ordered GeS<sub>0.5</sub>Te<sub>1.5</sub> in #8; RPA@r2SCAN (remark: doubtful: it includes the strain energy of another functional's geometry); E<sub>f</sub> -0.05 eV/atom
AlScIn<sub>2</sub>N<sub>4</sub> in #166; PET-OMat-S+D3(BJ) (machine-learned potential); c<sub>44</sub> 101.0 GPa; Poisson's ratio ν<sub>H</sub> in the Hill approximation 0.256; speed of sound (longitudinal, polycrystalline) 7.193 km s⁻¹; v<sub>t</sub> (polycrystal) 4.119 km s⁻¹; θ<sub>D</sub> from the mean sound velocity 608.6 K
CaGe<sub>2</sub>AsP in #10; SCAN+rVV10 (remark: doubtful: it includes the strain energy of another functional's geometry); E<sub>f</sub> -0.45 eV/atom
TaRu<sub>5</sub>Si<sub>4</sub> in #123; DFT-HSE06 (remark: doubtful); lowest zone-center optical phonon frequency (negative if imaginary) -51.77 cm^-1
TiRhAl2 in P4mm; AM05; near-Fermi-level density of states (DOS, window half-width ≈ 0.2 eV) 0.755 states/eV per atom; avg. Fermi velocity v<sub>F</sub> 2.388 10⁵ m/s
Hg<sub>3</sub>In<sub>3</sub>AsP<sub>2</sub>Se<sub>3</sub> in #8; DFT-PBEsol; E<sub>f</sub> -0.22 eV/atom
Nb2IrRh in P4/mmm; WC; E<sub>f</sub> -0.49 eV/atom
SrCaHf<sub>2</sub>N<sub>4</sub> in #99, +1.6% biaxial strain in the (001) plane; r2SCAN+D3(BJ) (remark: without LO-TO splitting); highest optical phonon frequency at Γ 773 cm^-1